DFT results

- monoclinic CoCuNi₂ (C2/m, monoclinic), ε_biax = +1% in the (001) plane: PET-OMat-S (machine-learned potential) average volume per atom 11 A^3/atom
- A15 Cr₃Pt, initially P42/mmc: AM05 (remark: doubtful: it includes the strain energy of another functional's geometry) ΔHf 0.0 eV per atom
- cubic InP (F4̄3m, cubic): GW (G₀W₀@PBE) calculated energy band gap 1.3 eV [observed: band gap 1.34 eV (298 K)]
- GeSi2C2 (R3m): rev-vdW-DF2 average volume per atom 13 A^3/atom